Computed values

- triclinic NiSnF4 (P-1): r2SCAN+U E(VB) − E(VB−1) in the spin channel of the valence-band maximum 0.02 eV
- TiNi2ZnAl4 (I4/mmm): r²SCAN (remark: metallic, and in good metals electrons carry most of the heat) K/G 1.54, speed of sound (longitudinal) 6.94 km/s, S-wave velocity VS 4.09 km/s, vm 4.53 km/s, Debye temperature TD 566 K, amorphous limit of the lattice thermal conductivity 1.5 W/m-K
- orthorhombic Sr2RhCu (Amm2): r²SCAN shortest Rh–Cu bond length 2.45 Å, shortest Sr–Rh bond length 3.07 Å, shortest Sr–Cu bond length 3.08 Å
- monoclinic Zn2MnWO6 (P2_1/c): r2SCAN+U ΔHf -1.94 eV atom⁻¹
- monoclinic lithium cerium tetraphosphate (LiCeP4O12) (C2/c): r2SCAN+U shifted to the HSE06 gap real part of the refractive index for E ∥ b at 589 nm 1.56, refractive index (589 nm, nearly ⊥ bc plane) 1.56, n(589 nm) at 6° from c 1.59
- monoclinic RbGeI2Br (Cm): HSE06 theoretical band-gap energy 0.96 eV
- trigonal Nb3SeI6Br (P3m1): r2SCAN+rVV10 shortest Nb–Se bond length 2.53 Å, shortest Nb–I bond length 2.74 Å, shortest Nb–Br bond length 2.93 Å
- tetragonal CaY3Mg4 (P4/mmm): r²SCAN mean Bader effective charge QB of Ca 1.22 e, mean Bader effective charge QB of Y 0.94 e, mean Bader effective charge QB of Mg -1.01 e
- monoclinic Y2Cr4Ga3C3 (C2/c): r²SCAN max. atomic-sphere spin moment ms 1.59 μ_B, energy change from the most favourable altermagnetic order to the most favourable competing order -26 meV per magnetic atom
- RbPaN2 (R-3m): r²SCAN energy separation between the two highest valence bands 0.10 eV
- cubic Yb2ZnSe4 (Fd-3m): r2SCAN+rVV10 average QTAIM atomic volume of Yb 15.1 Å3, average QTAIM atomic volume of Zn 15.0 Å3, average QTAIM atomic volume of Se 33.7 Å3
- monoclinic Hf3NiPd3As4 (Pm): r²SCAN nickel electric field gradient (Vzz) -0.97 ×10²¹ V/m², (Vxx − Vyy)/Vzz at the Ni site 0.94, modulus of the nickel nuclear quadrupole coupling e²Qq/h 3.81 MHz, highest pure quadrupole resonance frequency of nickel 2.17 MHz